[r2SCAN meta-GGA] Si, substitutional Mg dopant, charge 0, C3v but nearly Td symmetry, atom: the defect's Mg, with 4 Si as neighbours: on-site IFC along the stiffest principal axis (rest of the lattice fixed) = 8.16 eV/Å², middle eigenvalue of the on-site force-constant matrix with all other atoms held fixed = 5.09 eV/Å², lowest eigenvalue of the single-atom Hessian (all other atoms frozen) = 5.03 eV/Å²